Calculated properties

Calculations on a neutral silver self-interstitial (Ag<sub>i</sub>) in SrAg<sub>2</sub>Zn intermetallic (R3m) (periodic cell with 32 atoms) with DFT (LDA) yield an electronic DOS in a window of about ±0.4 eV centered on the Fermi energy of 0.420 states/eV per atom. With DFT (r2SCAN), we obtain for ordered PbSe<sub>0.5</sub>Te<sub>0.5</sub>(110) (I4<sub>1</sub>/amd) (film 8.9 angstroms in thickness) an E<sub>vac</sub> − E<sub>CBM</sub> of 3.63 eV. With HISS, we obtain for Ir2NiO6 (P42/mnm) a magnetic moment of 0.22 μB per atom. With DFT (PBEsol), we obtain for orthorhombic SnCdO<sub>3</sub>(100) (film 11.2 angstroms in thickness) a specific surface energy of 1.21 J/m².